Ta2NbTe6 (Cm, no. 8) (-0.75% (100) biaxial strain) was studied in PBE+D3(BJ), where its longest Nb bond length in the first coordination shell equals 2.892 Å and its strain along the (100) plane normal equals 0.746 %.
ordered Ta0.75Nb0.25C (Pmm2, no. 25) was studied in PBE, where its longest Nb bond length in the first coordination shell equals 2.284 Å.